At the PBEsol level, tetragonal W2Rh4CuNi (space group P4/nmm) ((2,2) superlattice) shows a volume of 13.4 Å³/atom.